Computed values

When an O atom (bonded to 2 Ga and 1 Zn; 3.00 Å from the defect) at an O vacancy holding one H (charge -1; as H on metal; the missing O was bonded to 3 Ga; nearest metals Ga at 1.8 Å, Ga at 1.8 Å, Ga at 1.9 Å, Zn at 3.6 Å and Ga at 3.6 Å) in amorphous Ga-Zn oxide (Ga:Zn = 5:1) is calculated with HSE06 on r2SCAN geometries (remark: such values missed their lab check; a learned potential made the glass; metals trap two of the electrons), the ¹⁷O QCC (C_Q) is 5.94 MHz.
When an O atom (bonded to 1 Ga and 2 Zn at 1.82 to 1.93 Å) in a-In–Ga–Zn–O with cation ratio In:Ga:Zn = 2:1:3 (pristine, quenched model 5) is calculated with r²SCAN (remark: such values missed their lab check; a learned potential made the glass), the ¹⁷O QCC (C_Q) is 4.82 MHz and the electric field gradient asymmetry parameter is 0.69.
When an O atom (bonded to 2 In and 1 Ga; 3.20 Å from the defect) at interstitial H (charge +1; as a hydroxyl; nearest metals Ga at 2.2 Å, Ga at 2.4 Å, Ga at 2.7 Å, Ga at 2.7 Å and Ga at 2.8 Å) in amorphous In-Ga oxide (In:Ga = 1:2) is calculated with LAK on r2SCAN geometries (remark: such values missed their lab check; a learned potential made the glass; includes a lasting rearrangement of the glass), the ¹⁷O QCC (C_Q) is 4.63 MHz.
We ran r²SCAN on an O atom (bonded to 2 Ga and 1 Zn at 1.79 to 2.03 Å) in a-GaZnO (Ga:Zn = 1:1) (pristine, quenched model 3) (remark: such values missed their lab check; a learned potential made the glass) and found that its ¹⁷O QCC (C_Q) is -4.30 MHz and its electric field gradient asymmetry parameter is 0.87.